DFT results

* bixbyite In2O3, fluorine in an interstitial position, charge 0, spin 1/2, about C1 symmetry, nucleus: O with 3 In at 2.11 to 2.27 Å and 1 F at 2.26 Å, with the most spin: r2SCAN on HSE06 geometries (remark: in a test radical the isotropic part was over 25% off the all-electron value) isotropic ¹⁷O hyperfine coupling a -99.8 MHz, axial ¹⁷O hyperfine coupling b (A∥ = a + 2b) -121 MHz